First-principles data

According to DFT (PBEsol), the neutral Ni vacancy ($\mathrm{V_{Ni}}$) (site 3 of 3) in orthorhombic PtNi$_{6}$AgAl$_{8}$ (No. 65) (pure-element reservoirs, 32-atom supercell) has a ΔE$_{f}$ of 1.2 eV.

According to DFT (r2SCAN), the neutral Hf vacancy ($\mathrm{V_{Hf}}$) in orthorhombic HfTi$_{2}$AlN (No. 63) (pure-element reservoirs, 30-atom supercell) has a ΔE$_{f}$ of 3.9 eV.

At the DFT (r2SCAN) level, a neutral Sr interstitial in Sr2Mg5In3 (P-4m2) (30-atom cell) shows a density of electronic states g(E) within roughly 0.4 eV on either side of the Fermi level of 0.397 states/eV per atom.

According to PET-OMAD-S+D3(BJ) (machine-learned potential), an atomically thin sheet of monoclinic Ga$_{2}$TeS (No. 12) (1L nanosheet) has a cleavage energy of 0.4 J/m2.

According to DFT (PBEsol), a (100)-oriented surface of tetragonal UPAs (No. 129) (t$_{film}$ = 5.7 Å) has a calculated band gap E$_{g}$ of 0.0 eV.

According to DFT (r2SCAN), substitutional Nb on the Re site ($\mathrm{Nb_{Re}}$) in monoclinic SrReO$_{3}$ (No. 12) (1 out of 6) has a total spin magnetic moment of the cell of 2 Bohr magnetons and a highest spin magnetic moment among all atomic sites of 0.646 Bohr magnetons.

At the hybrid DFT (HSE06) level, Al on a lattice site ($\mathrm{Al_{Nb}}$) in cubic niobium (No. 229) (1 out of 32) shows a ΔE$_{sub}$ of -0.9 eV.

According to DFT (PBEsol), orthorhombic RbBaBr$_{3}$ (No. 59) has a wavenumber of the lowest-lying optical phonon at the Brillouin zone centre (negative if imaginary) of -27.15 cm⁻¹.

At the PET-OMat-S (machine-learned potential) level, substitutional Br on the S site ($\mathrm{Br_{S}}$) in tetragonal CrAg$_{3}$S$_{4}$ (No. 121) (1 out of 16) shows a ΔE$_{sub}$ of -0.4 eV.

According to LMBJ, monoclinic BaSrCa$_{4}$P$_{4}$ (No. 12) (remark: doubtful) has a directionally averaged hole effective mass (harmonic mean) of 1.273 m0.

According to DFT (PBEsol), a (010)-oriented surface of monoclinic silver(II,III) oxide (No. 14) (t$_{film}$ = 9.2 Å) has a density of electronic states g(E) within roughly 0.2 eV on either side of the Fermi level of 0.594 states/eV per atom.

According to HISS, B substituting for C (site 1 of 2) in Ti8C4N3O (R-3m) (1 in 8) has a density of electronic states g(E) within roughly 0.4 eV on either side of the Fermi level of 0.235 states/eV per atom.